compound & symmetry & theory & result \\
\hline
CaTiB$_{2}$O$_{6}$ & R$\bar{3}$, No. 148 & HSE06 & calculated direct gap E$_{g}$^dir 4.91 eV \\
Sc$_{7}$P$_{3}$ & P6$_{3}$mc, No. 186 & r2SCAN+rVV10 & E$_{f}$ -1.08 eV atom⁻¹ \\